DFT results

triclinic ordered GeSe0.25S0.75 [P-1], silicon at the sulfur position, an ordered alloy, on the 2i site with 3 Ge neighbours at a mean 2.44 Å / r²SCAN+rVV10 / distance from the Si atom to its nearest neighbour, Ge (charge -1) 2.45 Å / displacement of the Si atom from the lattice site (charge -1) 0.15 Å / distance from the Si atom to its nearest neighbour, Ge (charge -2) 2.45 Å / displacement of the Si atom from the lattice site (charge -2) 0.11 Å